crystal & space group & case & functional & remark & result \\
\hline
Ge2Bi2Se5 & P-3m1, trigonal & - & DFT-r2SCAN & - & me* 0.17 m_e \\
TaVN2 & P-6m2, hexagonal & - & MACE-MPA-0 (machine-learned potential) & - & lowest zone-centre optic mode frequency (negative when imaginary) 144.2 cm⁻¹ \\
Zr3Si & P42/n, tetragonal & - & DFT-PBEsol & - & volume per atom 20.0 Å^3/atom \\
BeGeAs2 & R3m & Sb substituting for Ge, 1 in 7 & DFT-PBEsol & doubtful: it includes the strain energy of another functional's geometry & substitutional energy 1.00 eV \\